DFT results

Task: estimate the HSE06 at r2SCAN's lattice result for Zr on Al's site next to interstitial H in α-Al2O3 in R-3c (charge 0, C3 symmetry).
Answer: H–Zr bond length at the defect 1.725 Å